Calculated properties

CdI2-type SiS2, +6.75% [0001]/[11-20] shear strain by rev-vdW-DF2 (remark: doubtful) → electron effective mass 0.38 m_e
ordered GaTe0.5S0.5 (space group P-6m2), ordered P3m1 structure with 0% unlike-atom pairs by LDA → volume 25 Å³/atom
intermetallic AgCeCu2 (space group P63/mmc) by MS1 → largest spin moment on one atom 0.760 μB
intermetallic Fe12Mn3Ni (space group Pm-3m) by r²SCAN → density 7.556 g/cm³, mean distance to the nearest neighbour 2.486 Å, lattice constant a 5.813 Å, mean distance from the Mn site to its 8 nearest neighbours 2.539 Å
ordered Mg0.5Zn0.5O (space group Pmmn) by GGA-PBEsol → static dielectric constant 16
SmCoSn (space group P4/nmm) by r²SCAN → magnetic moment 2.4 μB/atom
FeGa2S4 (iron gallium sulfide) (space group P-3m1), ferromagnetically ordered by LDA → magnetic moment 0.5 μB/atom
Pt3Pd5 (space group I-4m2) by HSE → calculated band gap 0.0 eV
SrZn7O8 (strontium zinc oxide) (space group P3m1) by GGA-PBEsol → volume 13 Å³/atom
Cd6S2SeTe3 (space group P3m1) by SOGGA11-X → calculated band gap 2.5 eV
intermetallic MnPd4Pt (space group C2/m), +2% isotropic strain within the (001) plane by GGA-PBEsol → magnetic moment 0.0 μB/atom
CrO2Cl2 (space group P21) by HSE06+D3 → calculated band gap 3.7 eV
SnZn4Se5 (tin zinc selenide) (space group I-4m2) by GGA-PBEsol (remark: doubtful) → hole mass (harmonic mean over directions) 0.729 m_e
ScPt6Bi (space group P4/mmm) by BEEF-vdW → volume 17 Å³/atom
CdSn2O2Cl2 (space group C2/m) by r²SCAN+rVV10 → mean distance from the Cl site to its 2 nearest neighbours 2.632 Å
Ca2C3 (calcium carbide) (space group Pnnm) by MACE-MPA-0 (machine-learned potential) → formation energy -0.1 eV/atom
Cs2RhI5 (cesium rhodium iodide) (space group P4/mmm) by revTPSS (remark: doubtful) → density of states within about 0.2 eV of the Fermi level 1.204 states/eV per atom
cubic Ag3PO4, +0.8% strain applied along the [001] axis by sX-LDA → calculated smallest direct gap 1.975 eV, median energy of the optical transitions 10.15 eV
Ge4SF6 (space group R3) by HSE06+BSE → refractive index at 589 nm with excitons 2.411
CaPdO3 (calcium palladium oxide) (space group P63/mmc), under an applied pressure of 4 GPa by LDA → calculated band gap 1.2 eV
LaRu12B6 (space group R-3m) by HSE → density of states within about 0.4 eV of the Fermi level 0.508 states/eV per atom
intermetallic Hf2NbCo9 (space group R-3m) by GGA-PBEsol → formation energy -0.2 eV/atom
MoCr2AlC2 (molybdenum chromium aluminum carbide) (space group P63/mmc) by AM05 → density of states within about 0.4 eV of the Fermi level 0.771 states/eV per atom, spin polarisation near the Fermi level 4.24 %, largest spin moment on one atom 1.149 μB
C2H6Cd (space group P21/c) by mTASK → calculated smallest direct gap 6.098 eV
Cs2SCl2Br4 (space group I4/mmm) by GGA-PBEsol → shear modulus (Hill average) 6.71 GPa, Young's modulus (Hill average) 16.92 GPa, elastic constant C11 21.79 GPa, elastic constant C12 5.33 GPa, elastic constant C13 8.04 GPa
CuAgGa2Se4 (copper silver gallium selenide) (space group P1) by r²SCAN → density 5.524 g/cm³, mean distance to the nearest neighbour 2.405 Å, lattice constant a 6.992 Å, lattice constant b 7.030 Å, lattice constant c 8.139 Å
Ca2IrGaO6 (space group C2/m) by HSE → magnetic moment 0.2 μB/atom
CSe2 (space group Cmce), under an applied pressure of 4 GPa by rVV10 → volume 22 Å³/atom
ordered Cs1.5Rb0.5O (space group P-4m2) by HSE (remark: doubtful) → formation energy -0.8 eV/atom
intermetallic RuMn3Ag2 (space group Pm) by GGA-PBEsol → mean distance from the Ru site to its 12 nearest neighbours 2.736 Å
CaCd3Se2Te2 (space group P3m1) by MS0 → volume 34 Å³/atom
intermetallic Pd3Au2Ga2 (space group C2/m), -3% strain applied along the [001] axis by r²SCAN → lattice constant c 7.139 Å